[DFT (r2SCAN)] rhombohedral BiAlO3 (R3c): bulk modulus = 140 GPa
[hybrid DFT (HSE06)] YInGa (P3m1) (remark: doubtful: it relaxed to a cell whose proportions differ from the given one's by over 8%): bulk modulus = 55 GPa
[MACE-MPA-0 (machine-learned potential)] ordered Cs₀.₅Rb₁.₅PdH₄ (P4̄): bulk modulus = 16 GPa
[DFT-PBEsol] ordered CdS₀.₂₅Se₀.₅Te₀.₂₅ (R3m): bulk modulus = 50 GPa
[DFT-PBEsol] GaAl3SbAs3 (Pmm2): bulk modulus = 66 GPa
[hybrid DFT (HSE06)] Y3InO (Pm-3m): bulk modulus = 86 GPa
[DFT-PBEsol] Zn₃CoN (P4/mmm): bulk modulus = 130 GPa
[SevenNet-l3i5+D3(BJ) (machine-learned potential)] LiSeO3F (C2/m): bulk modulus = 18 GPa
[DFT-PBEsol] Y₆Al₂N (Fm3̄m): bulk modulus = 66 GPa
[MACE-MPA-0 (machine-learned potential)] HfTi₂NbN₄ (P3m1): bulk modulus = 277 GPa
[rVV10] ordered SnS₁.₂₅Te₀.₇₅ (P3m1): bulk modulus = 33 GPa
[PET-OMat-S+D3(BJ) (machine-learned potential)] YScIn₂N₄ (P2/m): bulk modulus = 173 GPa